Calculated properties

Q: What does r2SCAN+rVV10 give for a rearranged form of bare C54-TiSi2(001), after adsorbing 7.7 F per nm² (1.57 nm² cell) (remark: a rebuilt layer, which a real surface needn't reach; from a provisional projection)?
A: The mean ICOHP of the intact back bonds to Si, Ti before the modification (surface Ti bonded to 1 F of the added atoms) is -1.80 eV and the mean ICOHP of the intact back bonds to Si, Ti after the modification (surface Ti bonded to 1 F of the added atoms) is -1.67 eV.